crystal, symmetry, system, theory, volume [Å³/atom]
Mn3Co3Ni2N2, P-4m2, -, DFT (PBEsol), 10.0
GeMoSi5W2, Fmm2, +0.8% biaxial strain in the (001) plane, DFT (LDA), 13.6